First-principles data

## clean Ru(0001), RuO4 adsorbed on a full inhibitor layer of butyltrihydroxysilane (bound by Si(nBu)(OH)3 → SiC4H11O3* + ½ H2; 5.1 per nm²), 1.57 nm² supercell
r2SCAN+rVV10 results
remark: the adsorbed precursor is ionized, so this holds only at about one per cell
shortest ruthenium–hydrogen distance, from the molecule to an inhibitor: 2.93 Å
height of the precursor's Ru relative to the undisturbed layer's topmost non-H atom: 0.0 Å
total Bader charge of the adsorbed molecule: -0.53 e

## bare Cu(111), RuO4 adsorbed on a full inhibitor layer of butyltrihydroxysilane (bound by Si(nBu)(OH)3 → SiC4H11O3* + ½ H2; 5.4 per nm²), 1.48 nm² cell
r2SCAN+rVV10 results
remark: the reference layer relaxed to a lower form
shortest ruthenium–hydrogen distance, from the molecule to an inhibitor: 3.00 Å
height of the precursor's Ru relative to the undisturbed layer's topmost non-H atom: 1.8 Å
total Bader charge of the adsorbed molecule: -0.31 e